{"formula": "Ga3 Ir2 Ti3", "sg": "P-62m, no. 189", "xc": "PET-OMAD-S (machine-learned potential)", "bulk modulus [GPa]": 157}
{"formula": "Ca1 Mg3 Sr2", "sg": "P4/mmm, no. 123", "xc": "DFT (PBEsol)", "bulk modulus [GPa]": 22}
{"formula": "Ag1 Bi1 Li1 Na1", "sg": "F-43m, no. 216", "xc": "PET-MAD-S 1.6 (machine-learned potential)", "bulk modulus [GPa]": 38}
{"formula": "Ag1 As1 Ca4", "sg": "P2/m, no. 10", "xc": "r2SCAN+D3(BJ)", "bulk modulus [GPa]": 24}
{"formula": "Cu2 S3 Si1", "sg": "Imm2, no. 44", "xc": "PET-OMat-S (machine-learned potential)", "bulk modulus [GPa]": 79}
{"formula": "Cd1 Hg1 Te6 Zn4", "sg": "P3m1, no. 156", "xc": "PET-OMat-S+D3(BJ) (machine-learned potential)", "bulk modulus [GPa]": 44}
{"formula": "Mg1 Sb2 Sn2", "sg": "Cmc21, no. 36", "xc": "r2SCAN meta-GGA", "bulk modulus [GPa]": 29}
{"formula": "As2 Cd2 Cs1 K1", "sg": "P4mm, no. 99", "xc": "DFT (PBEsol)", "bulk modulus [GPa]": 22}